First-principles data

Formula	System	Method	Remark	Result
initially unpassivated tungsten (110) surface with nitrogen adsorbed to an areal density of 7.1 atoms/nm²	periodic surface cell, 0.85 nm² in area	r²SCAN+rVV10	from a provisional projection	mean N-W ICOHP (added N bonded to 3 W) -5.82 eV; mean N-W bond order ICOBI (added N bonded to 3 W) 0.80
short-circuited V(110)/wurtzite Al0.75Sc0.25N(0001)/V(110) capacitor	thickness 8 cation planes, ordered alloy, minority cation in zigzag chains, electrode bcc V strained to match the film, single polar domain	HSE06 band edges on the r²SCAN+rVV10 line-up	this method missed its lab check; the electrode is strained by up to 5.3%; an interface reacted	electron barrier (interface that the polarization points away from) 1.47 eV; electron barrier (interface that the polarization points toward) 2.08 eV; hole barrier (interface that the polarization points away from) 3.62 eV; hole barrier (interface that the polarization points toward) 3.02 eV